{"formula": "(110)-oriented Ti₄AuIn₃ surface", "sg": "P4/mmm", "case": "10.4 Å thick film", "xc": "HSE06", "remark": "doubtful: it includes the strain energy of another functional's geometry", "surface energy [J/m2]": 1.45}